Calculated properties

crystal; case; functional; remark; result
amorphous In-Zn-O with In:Zn = 1:5; "Zn atom (bonded to 4 O; 3.32 Å from the defect) at an O vacancy holding one H (charge -1; as H on metal; the missing O was bonded to 2 In and 2 Zn; nearest metals Zn at 1.8 Å, Zn at 2.0 Å, In at 2.3 Å, In at 2.7 Å and Zn at 3.4 Å)"; r2SCAN meta-GGA; "such values missed their lab check; a learned potential made the glass; it may ionize in a larger cell; metals trap two of the electrons, and in HSE06 such forms are almost never as stable as charge +1"; "C_Q(⁶⁷Zn) 30.7 MHz; quadrupolar asymmetry 0.46"
bare Pd(111); "O atom (in CO; bonded to C) of reacted Mo(CO)6 (split into C5MoO5 (on Pd) and CO (on Pd)), coverage 0.95 per nm²"; r2SCAN on r2SCAN+rVV10 geometries; other products may be lower; "Bader atomic charge q(O) in the electronic ground state -1.10 e; final-state Bader charge of O, including the core-hole charge -0.71 e; increase in the adsorbate's Bader electron population with the core hole (an overestimate of the charge transfer) 0.91"
reaction Ir(cod)(Cp)* → Ir(cyclo[CCH2CH2CHCHCH2CH2CH])(Cp)* + H* on Ir(211) precovered with 7.7 CO per nm²; 1.82 nm² cell, cod: 1,5-cyclooctadiene; harmonic transition-state theory on RPBE//rev-vdW-DF2; "any barrier to entering the layer is left out; may be too fast, as any rise to the separated fragments isn't counted"; log₁₀ of the reaction probability per gas-surface collision at 300 °C, without blocking by the layer -24.4
2H-aluminum nitride; H at an interstitial site complexed with a Ga substitutional on Al (Hᵢ–Ga_Al), charge 0, spin 1/2, about Cs symmetry, nucleus: Al with 4 N at 1.88 to 1.90 Å, 3.97 Å from the atom with the most spin; HSE06 hybrid DFT; this charge is never the stable one; "²⁷Al nuclear quadrupole coupling constant (NQCC) 1.81 MHz; η_EFG 0.23; Voronoi spin population of the atom 0.011 electrons; l = 0 projected spin population in the atom's PAW sphere 0.003 electrons; p-projected spin magnetization within the atom's PAW sphere 0.006 electrons; d-projected spin magnetization within the atom's PAW sphere 0.002 electrons"
bare GaP (110) surface; "reaction H2Se(g) → SeH* + H* (dissociative adsorption; SeH goes to the Ga atom and H to the P atom) at two bonded surface atoms (bare Ga and bare P), cell area 1.25 nm²"; rev-vdW-DF2//r2SCAN+rVV10; r2SCAN+rVV10 missed its lab check on barriers; "activation energy from the adsorbed state 0.66 eV; transition-state energy relative to the separated reactants -0.26 eV; backward energy barrier 1.04 eV"
gas-phase reaction NiBr2 → NiBr + Br; -; a collision-limit estimate on CCSD(T)//PBE0-D3(BJ); "not checked against measurements; the program warned about an electronic state"; "log₁₀ of the upper-bound high-pressure-limit rate coefficient in s⁻¹ at 200 °C -18.2; log₁₀ of the upper-bound high-pressure-limit rate coefficient in s⁻¹ at 300 °C -12.1; log₁₀ of the upper-bound high-pressure-limit rate coefficient in s⁻¹ at 400 °C -7.9"
pristine m-ZrO₂(1̄11) surface; "band of the antisymmetric deformation of CH3 bonded to Si (mixed with the antisymmetric deformation of CH3 bonded to N; 7 modes per cell) at the reacting site after the step SiMe3(NMe2) → SiMe3* + NMe2*, 1.3 nm² surface cell"; r2SCAN+rVV10; "such values missed their lab check in r2SCAN+rVV10; the product may have lower forms"; "harmonic wavenumber of the lowest mode in the band 1427 cm^-1; highest harmonic frequency in the band 1455 cm^-1; harmonic frequency (E ⊥ surface) 1449 cm^-1; harmonic wavenumber ν̃ probed by an in-plane electric field 1444 cm^-1"
an O vacancy with added H near the interface of orthorhombic Hf0.5Zr0.5O2(100) on amorphous SiO2; 1.8 Å into the orthorhombic Hf0.5Zr0.5O2 from interface 1; HSE06 hybrid DFT; "one site in one model; the defect moves or rebonds away from this site; the passivant doesn't stay bonded at the defect; includes a wider rearrangement of the stack; its depth differs with its charge; not checked against measurements"; detachment energy of hydrogen as a free atom, with the charge state staying at +2 0.30 eV